Simulation summary

formula; symmetry; functional; result
stibioclaudetite (SbAsO3); -; r2SCAN+rVV10; "density 5.12 g cm⁻³; cohesive energy of the solid 4.27 eV per atom"
ordered Sr0.5Ca0.5Ga3; Pmm2; r2SCAN+rVV10, from the Fermi surface; average Drude plasma frequency 3.85 eV
Sr2RhH5; I4mm; hybrid DFT (HSE06); calculated smallest valence-to-conduction band separation at the same k-point 1.30 eV
MgGa2As2Se2S2; P-3m1; optB86b-vdW; average volume per atom 23 A^3/atom
BaZnPF; P4/nmm; DFT (r2SCAN); enthalpy of formation -2.1 eV per atom
SrCu2Ge2; I4/mmm; DFT (r2SCAN); "ħω_p (r²SCAN) 5.83 eV; line resistivity at 8 nm linewidth and 300 K (square cross-section, r2SCAN) 18.1 μΩ-cm; ρ_ph(77 K) from Ziman's formula with r2SCAN 1.93 μΩ-cm; temperature coefficient of the phonon-limited resistivity at 300 K in r2SCAN 0.36 % per K; Drude momentum relaxation time at T = 300 K calculated with r²SCAN 12.9 fs; maximum-to-minimum directional resistivity ratio from the r²SCAN functional 1.74"
YSeCl; P21/m; r2SCAN+D4; magnetization M 0.0 μ_B/atom
CuNbBr3Cl3; R3; DFT (r2SCAN); enthalpy of formation -1.1 eV per atom
LiPt2Ga; Fm-3m; DFT (r2SCAN); "hyperbolic bandwidth 0.00 eV; chroma C* 5; perceptual lightness L* 81; redness (a*) 0.00; CIE 1976 colour parameter b* 5; minimum plasma frequency over polarization directions 6.73 eV"
CaSn2As2; R-3m; r2SCAN+rVV10; "density 5.47 g cm⁻³; decomposition energy ΔE_d (compound minus competing phases) -50 meV/atom; cohesive energy of the solid 3.68 eV per atom; D(E_F) 0.06 per eV per atom"
Mg2ZnP2; P3m1; an independent-particle absorption spectrum (r2SCAN, shifted to HSE06's gap); "ε_∞ (IPA) 9.10; long-wavelength birefringence in the independent-particle approximation 0.088; zero-frequency IPA refractive index n(0) 3.02; spread in the absorption edge across light polarizations 0.03 eV; calculated offset of the absorption edge above E_g 0.70 eV"
Lu2OH2I2; R3m; r2SCAN with spin-orbit coupling; valence-band-edge valley splitting calculated with r²SCAN 0.000 meV